Computed values

With ωB97M-V//PBE0-D3(BJ), we obtain for the gas-phase reaction ReCp(CO)2(thf) → ReCp(CO)2 + THF (thf: tetrahydrofuran) (remark: not checked against measurements) a bond dissociation enthalpy at 298 K of 127.8 kJ/mol, a ΔG (298 K, 1 bar) of 77 kJ/mol, a ΔG (500 K, 1 bar) of 40 kJ/mol and a ΔG (700 K, 1 bar) of 3 kJ/mol.

Calculations on a substrate-free layer, 4.04 nm thick, parallel to the (100) plane of Ir (iridium) in Fm$\bar{3}$m (thickness 21 ML, temperature 300 K, current direction [001]) with PBEsol on rescaled r2SCAN geometries (remark: not checked against measurements; a lower magnetic state may have been missed) yield a width-normalised ballistic conductance for a chemical potential shift of -0.2 eV of 88.5 G₀/nm, a width-normalised ballistic conductance for a chemical potential shift of -0.1 eV of 90.0 G₀/nm, a width-normalised ballistic conductance for a chemical potential shift of +0.1 eV of 93.5 G₀/nm and a width-normalised ballistic conductance for a chemical potential shift of +0.2 eV of 94.6 G₀/nm.